Simulation summary

α-cristobalite SiO2(101) slab bearing 4.9 single silanols (≡Si-OH) per square nanometer of surface, band of the Si-O stretch of O bonded to Si and Y (the higher in wavenumber of 2 such; one mode per cell) at the reacting site after the step Y-O-H* + HfCl4 → Y-O-HfCl3* + HCl (earlier: YCp3 binds at O-H and loses Cp as CpH, then H2O replaces the grafted group's Cp with OH, releasing CpH (twice)), simulation cell of 1.6 nm²
functional: PBEsol
remark: such values missed their lab check in r2SCAN+rVV10; another conformer than in r2SCAN+rVV10; one OH had gained or lost an atom beforehand, which the equation doesn't show; the product may have lower forms
harmonic vibrational wavenumber ν̃: 1056 1/cm

reaction AlCl* + H* → Al* + HCl* on Al-terminated D023-ZrAl3(110)
functional: RPBE//rev-vdW-DF2
remark: this method puts whole depositions too far uphill
reaction energy at infinite separation of the adsorbed species: 1.42 eV

monoclinic gallium(III) oxide, complex formed by F substituting for O and Li substituting for Ga, charge 0, spin 1/2, on the Ga site with 4 O at a mean 1.84 Å and the O site with 3 Ga at a mean 1.91 Å, about C1 symmetry, nucleus: Li with 3 O at 1.82 to 1.95 Å and 1 F at 1.93 Å, part of the defect, 1.95 Å from the atom with the most spin
functional: HSE06
isotropic hyperfine constant a(⁷Li): -2.91 MHz
dipolar HFCC A_dip of ⁷Li (A∥ = A_iso + 2A_dip): 2.88 MHz
quadrupole coupling constant χ(⁷Li): 0.18 MHz
net unpaired spin inside the atomic Voronoi polyhedron: -0.003 electrons
l = 1 component of the spin population in the atom's PAW sphere: -0.001 electrons

SiO2 on biaxially strained Si0.75Ge0.25(001) (in-plane lattice constant of Si), Si dangling bond (backed by two Si and one Ge, a model of the Pb1 centre) near the interface, 1.0 Å into the Si0.75Ge0.25 from interface 1, total charge 0, reaction: Si-H + NH3 → Si-NH2 + H2
functional: HSE06
remark: one path at one site in one model; the bonds that change differ from those named; an end point may not be fully relaxed; not checked against measurements
reverse activation energy: 1.70 eV